With r2SCAN meta-GGA, we obtain for intermetallic Sr₅InGa₂ [I4/mcm] a bulk modulus of 26 GPa.
Calculations on intermetallic ZrPt₂Zn₂ [P2₁/m] with r2SCAN meta-GGA yield a bulk modulus of 170 GPa.
With r2SCAN meta-GGA, we obtain for intermetallic Ca₂Pt₂Au [C2/c] a bulk modulus of 85 GPa.
With r2SCAN meta-GGA, we obtain for Ba6RhIn2 [P21/c] a bulk modulus of 14 GPa.
With r2SCAN meta-GGA, we obtain for VNiAs [Pnma] a bulk modulus of 153 GPa.
Calculations on magnesium cadmium zinc selenide (MgCdZn₂Se₄) [I4̄2m] with r2SCAN+rVV10 yield a bulk modulus of 59 GPa.
With r2SCAN meta-GGA, we obtain for La₂SiO₄(CN₂) [P1̄] a bulk modulus of 93 GPa.
Calculations on intermetallic Mg₂Pd₅ [C2/c] with r2SCAN meta-GGA yield a bulk modulus of 134 GPa.
Calculations on yttrium silver silicide (Y₂AgSi) [Amm2] with r2SCAN meta-GGA yield a bulk modulus of 78 GPa.
Calculations on MnAgZn2 [P4/mmm] with r2SCAN meta-GGA yield a bulk modulus of 101 GPa.
With r2SCAN meta-GGA, we obtain for intermetallic ScCu₅Ga₇ [Imm2] a bulk modulus of 112 GPa.
With r2SCAN meta-GGA, we obtain for intermetallic Y₃Ir₂PdIn₃ [P6̄2m] a bulk modulus of 111 GPa.
With r2SCAN meta-GGA, we obtain for magnesium aluminum titanium oxide (MgAl₂TiO₆) [R3] a bulk modulus of 218 GPa.
Calculations on Ti4Nb3Al [P4/mmm] with r2SCAN meta-GGA yield a bulk modulus of 120 GPa.
Calculations on demicheleite-(I) (BiSI) with r2SCAN+rVV10 yield a bulk modulus of 22 GPa.
Calculations on C₁₂H₂₄Br₂FeN₂₄O₆ [P1̄] with r2SCAN+rVV10 yield a bulk modulus of 25 GPa.
With r2SCAN meta-GGA, we obtain for Ho3InN [Pm-3m] a bulk modulus of 98 GPa.
With r2SCAN meta-GGA, we obtain for strontium platinum germanide (Sr₃Pt₂Ge₄) [C2/m] a bulk modulus of 66 GPa.
With r2SCAN meta-GGA, we obtain for calcium tungsten oxide (Ca₃WO₆) [P2₁/c] a bulk modulus of 132 GPa.
Calculations on Ba2Sr2P2O [I4/mmm] with r2SCAN+rVV10 yield a bulk modulus of 52 GPa.
Calculations on Sc6NiSb2 [P-62m] with r2SCAN meta-GGA yield a bulk modulus of 79 GPa.
With r2SCAN meta-GGA, we obtain for niobium ruthenium boride (NbRuB) [Pmma] a bulk modulus of 288 GPa.
Calculations on barium silver iridium oxide (Ba₂AgIrO₆) [Fm3̄m] with r2SCAN meta-GGA yield a bulk modulus of 104 GPa.
With r2SCAN meta-GGA, we obtain for MgNi2 [Fd-3m] a bulk modulus of 139 GPa.